[r2SCAN+rVV10] AuZn2SbO6 (space group P2/m, monoclinic): cell volume per atom = 11.8 Å3/atom
[r2SCAN+U] Ti2Ge2O5 (space group C2/m, monoclinic): cell volume per atom = 15.6 Å3/atom
[DFT (r2SCAN)] Ag2SrF8 (space group P4/mcc, tetragonal): heat of formation = -2.06 eV atom⁻¹
[PBEsol+DMFT at 600 K with a fixed double counting, paramagnetic] NiMo6S8 (space group P-1), double counting: fixed, bands: pbesol, kelvin: 600: DMFT spectral gap in the paramagnetic state = 0.0 eV, maximum single-axis long-lived local moment of the paramagnetic phase from DMFT = 1.00 Bohr magnetons, largest instantaneous local magnetic moment along one axis from DMFT = 1.73 Bohr magnetons
[r2SCAN+U] triplite-type LiFeSO4F: calculated direct gap Eg^dir = 3.57 eV
[r2SCAN+rVV10] Co2Y2Se5 (space group P-4m2, tetragonal): cell volume per atom = 23.3 Å3/atom
[DFT (r2SCAN)] MoNb2O6 (space group P2/c, monoclinic): D_calc = 6.19 g/cm3, E_hull (compound itself excluded from the hull) = 25 meV atom⁻¹, E_coh per atom = 6.52 eV atom⁻¹
[r2SCAN+rVV10] InSiPS2 (space group P6_3mc, hexagonal): cell volume per atom = 23.9 Å3/atom